Sc2O (C2/c, no. 15) by PBEsol => modulus of rigidity 65 GPa, elastic modulus (E) 163 GPa
LiBi3 (P4/mmm, no. 123) by r²SCAN+rVV10 => modulus of rigidity 13 GPa, elastic modulus (E) 36 GPa
HfNi2Zn (Fm-3m, no. 225) by r²SCAN => modulus of rigidity 52 GPa, elastic modulus (E) 141 GPa
SmMoO3 (Cmcm, no. 63) by r²SCAN+U => modulus of rigidity 84 GPa, elastic modulus (E) 220 GPa
CaCuP (P63/mmc, no. 194) by r²SCAN+rVV10 => modulus of rigidity 59 GPa, elastic modulus (E) 143 GPa
indium monotelluride (InTe) (R3m, no. 160) by r²SCAN+rVV10 => modulus of rigidity 13 GPa, elastic modulus (E) 34 GPa
Ni3P2 (C2/m, no. 12) by r²SCAN => modulus of rigidity 70 GPa, elastic modulus (E) 185 GPa
Mn4Co4GeSi3 (Pm) by r²SCAN => modulus of rigidity 85 GPa, elastic modulus (E) 218 GPa
Mg3BN (P-3m1, no. 164) by PBEsol => modulus of rigidity 53 GPa, elastic modulus (E) 126 GPa
NaLi2Al3(N3)3N3 (Pmn21, no. 31) by r²SCAN+rVV10 => modulus of rigidity 38 GPa, elastic modulus (E) 96 GPa
Nd3ON2 (P-3m1, no. 164) by r²SCAN => modulus of rigidity 27 GPa, elastic modulus (E) 74 GPa
Pt2MoO4 (C2/c, no. 15) by r²SCAN => modulus of rigidity 65 GPa, elastic modulus (E) 168 GPa
Pt2AlO6 (P42/mnm) by r²SCAN => modulus of rigidity 112 GPa, elastic modulus (E) 292 GPa
Ho2Ir (Pnma, no. 62) by r²SCAN => modulus of rigidity 19 GPa, elastic modulus (E) 53 GPa
Li2Rh3Al5 (I4/m, no. 87) by PBEsol => modulus of rigidity 74 GPa, elastic modulus (E) 190 GPa
W3Mo (Fm-3m) by r²SCAN => modulus of rigidity 153 GPa, elastic modulus (E) 395 GPa